Ca3Ni6Cu2Al in C2/m | HSE12 | density of states within about 0.4 eV of the Fermi level: 0.291 states/eV per atom